compound  symmetry  case  functional  onset temperature of the first change in average crystal symmetry in MD heating runs using a universal machine-learning potential [K]
WNb3LaO12  Pm  temperature: 1200  PET-MAD, by heating in classical dynamics  412
Tl10Cd2Cs5  C2/m  temperature: 1200  PET-MAD, by heating in classical dynamics  150